DFT results

Q: What does RPBE on rescaled r2SCAN geometries give for the neutral Si vacancy (V(Si)) in RuSi [#221] (referenced to elemental Si) (remark: not checked against measurements)?
A: The formation energy is 0.4 eV.

Task: estimate the r2SCAN+rVV10 on rescaled rev-vdW-DF2 geometries result for inward transport of oxygen atoms at the (110)-oriented niobium surface (O areal density 1.6 nm⁻², from the energetically preferred site in the top 2.15 Å to that 2.15–4.3 Å below the surface).
Answer: energy barrier for the entire pathway, neglecting zero-point vibrational energy 0.97 eV

Task: estimate the transition-state theory on r2SCAN+rVV10 result for the reaction Ga(CH3)3(g) + H* → Ga(CH3)2* + CH4(g) (exchange with a surface group; the molecule's C atom bonds to the surface group's H atom, and the rest of the molecule stays on the surface) at a surface N adatom on H-terminated AlN(0001)-(2×2) with N adatoms (surface cell area 1.00 nm²) (remark: not checked against measurements; a higher saddle may lie on the way).
Answer: log10 of the rate in s⁻¹ per unoccupied site for gas-phase reactant at 1 Torr crossing the barrier at 1100 °C -1.1, log10 of the rate in s⁻¹ per unoccupied site for gas-phase reactant at 1 Torr crossing the barrier at 1350 °C -0.8, log10 of the rate in s⁻¹ per unoccupied site for gas-phase reactant at 1 Torr crossing the barrier at 1600 °C -0.5, log10[k(1100 °C)/s⁻¹], starting from the adsorbed state 7.3, log10[k(1350 °C)/s⁻¹], starting from the adsorbed state 8.2 and log10[k(1600 °C)/s⁻¹], starting from the adsorbed state 8.8

Q: What does HSE06 give for wurtzite AlN with Ca on 4.17% of the cation sites and Zr on 4.17% of the cation sites (stress-free, one quasi-random Al44Ca2Zr2N48 cell) (remark: not checked against measurements)?
A: The unit-cell dimension a is 3.157 Å and the unit-cell edge c is 5.002 Å.

Task: estimate the r2SCAN with semicore states result for a Ga atom (bonded to 4 O at 1.81 to 1.90 Å) (the higher in coupling of 2 such) in Ga2O3 with an amorphous structure (quenched structure 1, no defects) (remark: such values missed their lab check; a learned potential made the glass).
Answer: nuclear quadrupole coupling constant C_Q of ⁷¹Ga 24.2 MHz

Task: estimate the RPBE//rev-vdW-DF2 result for the reaction Ru(Me-amd)* → Ru* + Me-amd* on Ru(0001) (Me-amd: N,N'-dimethylacetamidinate) (remark: this method puts whole depositions too far uphill).
Answer: ΔE_rxn (species adsorbed separately) -0.21 eV

Task: estimate the r2SCAN with semicore states result for an O atom (bonded to 2 Ga and 1 Zn at 1.80 to 2.00 Å) in InGaZnO4 with an amorphous structure (quenched structure 4, no defects) (remark: such values missed their lab check; a learned potential made the glass).
Answer: electric quadrupole coupling constant C_Q of the O-17 nucleus 5.77 MHz

Task: estimate the HSE06-D3//r2SCAN+rVV10 result for Si0.5Ge0.5(100)-(2×1) with H-capped dimers (one H per dimer atom) and adsorbed ClF3 (non-dissociative adsorption, θ = 0.82 nm⁻²) (remark: not checked against measurements; one random arrangement of the alloy; at best metastable, as a reacted form is lower in r2SCAN+rVV10).
Answer: E_ads (negative for stable adsorption) -0.25 eV

Task: estimate the ωB97M-V//ωB97X-D3(BJ) result for the product complex of the gas-phase ligand exchange RhF6 + AlH3 → RhHF5 + AlH2F (quartet) (remark: not checked against measurements).
Answer: ΔH_298 with respect to the isolated reactants -664.9 kJ mol⁻¹

Q: What does scalar-relativistic MP2 give for an isolated system of one neutral boron atom and one neutral niobium atom (lowest-energy spin-unrestricted solution found) (remark: unlike r2SCAN's)?
A: The N↑ − N↓ at 1.5 Å separation is 0.00 and the N↑ − N↓ at 1.6 Å separation is 0.00.

Task: estimate the PBEsol result for C-site Ge (Ge(C)) in 4H-CSi (4H host, spin-1/2 defect on the hexagonal carbon lattice site, net charge +1) (remark: rough, as its electronic state depends on the k-points; sensitive to a small gap between the defect's levels).
Answer: radial force constant of the shortest Ge–Si pair 16.1 eV/Å² and Ge–Si stretching force constant for the 2nd to 4th nearest Si atoms 12.9 eV/Å²

Task: estimate the CCSD(T)//ωB97X-D3(BJ) result for the gas-phase ligand exchange ZrCl4 + SiH(CH3)3 → ZrHCl3 + SiCl(CH3)3 (remark: not checked against measurements; its basis overbinds saddles with such heavy atoms, so the barrier is probably too low).
Answer: enthalpy barrier at 298 K with respect to the free reactants on the singlet potential energy surface 93.8 kJ mol⁻¹

Q: What does harmonic transition-state theory on optB88-vdW//rev-vdW-DF2 give for the reaction Al(CH3CH(CH2)CH3)(dmap)* → Al(CH3CH(CH2)CH3)* + dmap* on Al/Ni-terminated NiAl(110) (dmap: 1-dimethylamino-2-propoxide) (remark: the same calculation in rev-vdW-DF2 missed its lab check on barriers; the saddle has no imaginary mode on a rigid slab; a much lower path may exist; DFT didn't follow the whole path)?
A: The log10 of the forward rate coefficient in s⁻¹ at 200 °C is -1.6, the log10 of the forward rate coefficient in s⁻¹ at 300 °C is 1.0, the log10 of the forward rate coefficient in s⁻¹ at 400 °C is 2.8 and the common logarithm of the rate constant of the back reaction in s⁻¹ per site, at 300 °C and unit coverages is 7.8.

Task: estimate the harmonic transition-state theory on r2SCAN+rVV10//rev-vdW-DF2 result for the dissociation of adsorbed Al(CH3CH(CH2)CH3)2Cl into adsorbed Al(CH3CH(CH2)CH3)2 and Cl on Al-terminated RuAl(100) (remark: the same calculation in rev-vdW-DF2 missed its lab check on barriers).
Answer: log10 of the forward rate coefficient in s⁻¹ at 200 °C 6.7, log10 of the forward rate coefficient in s⁻¹ at 300 °C 7.8, log10 of the forward rate coefficient in s⁻¹ at 400 °C 8.6, common logarithm of the rate constant of the back reaction in s⁻¹ per site, at 300 °C and unit coverages 12.2 and log10 of the reaction probability per gas-surface collision at 300 °C 0.0

Task: estimate the HSE06 + Boltzmann transport with a constant relaxation time result for Ni4P2Y [#136] (cell and coordinates from the r²SCAN meta-GGA) (remark: the same calculation in r2SCAN missed its lab check on Hall coefficients for a constant mean free path).
Answer: ordinary low-field Hall coefficient R_H for B ∥ a at 295 K (negative for electrons) 3.49 ×10⁻¹⁰ m³/C, low-field ordinary Hall coefficient R_H at 295 K for B ∥ c 7.96 ×10⁻¹⁰ m³/C and direction-averaged initial slope dρ_H/dB of the ordinary Hall resistivity at 295 K (negative if electron-like) 4.98 ×10⁻¹⁰ m³/C

Task: estimate the r2SCAN result for AsGa [#216] (compression ∥ [100], all other σ_ij = 0).
Answer: relative volume change at 12% compressive strain -4.0 %, relative volume change at 14% compressive strain -4.7 %, relative volume change at 16% compressive strain -5.3 %, relative volume change at 18% compressive strain -5.9 %, relative volume change at 20% compressive strain -6.6 % and relative volume change at 22% compressive strain -7.2 %